First-principles data

DFT (r2SCAN) predicts that an O atom (bonded to 2 In, 1 Ga and 1 Zn; 3.93 Å from the defect) at interstitial H (charge -1; as H on metal; nearest metals In at 1.7 Å, Zn at 3.0 Å, Ga at 3.2 Å, Zn at 3.4 Å and Zn at 3.5 Å) in amorphous InGaZnO4 (cooled at 270 K/ps) (remark: not checked against measurements; a learned potential made the glass; usually not the lowest form at this charge; without the cell's charged background, about 0.2 eV higher per unit of positive charge; with the core hole its sign may differ) has an initial-state O 1s binding energy relative to the average for oxygen in the defect-free film of 0.39 eV and an initial-state chemical shift of the O 1s XPS binding energy from the same atom's defect-free value of -0.46 eV.

DFT (r2SCAN) gives an O atom (bonded to 2 In and 1 Zn; 2.87 Å from the defect) at interstitial H (charge -1; as H on metal; nearest metals Ga at 1.6 Å, In at 2.7 Å, Zn at 2.8 Å, In at 3.1 Å and Ga at 3.5 Å) in amorphous 2:2:1 indium-gallium-zinc oxide (remark: not checked against measurements; a learned potential made the glass; usually not the lowest form at this charge; includes a lasting rearrangement of the glass; without the cell's charged background, about 0.2 eV higher per unit of positive charge; with the core hole its sign may differ) an initial-state O 1s binding energy relative to the average for oxygen in the defect-free film of -0.48 eV and an initial-state chemical shift of the O 1s XPS binding energy from the same atom's defect-free value of 0.04 eV.